compound	symmetry	system	theory	calculated band-gap energy [eV]
Ni5AuSn6	R-3	-1.5% biaxial strain in the (0001) plane	HSE	0.00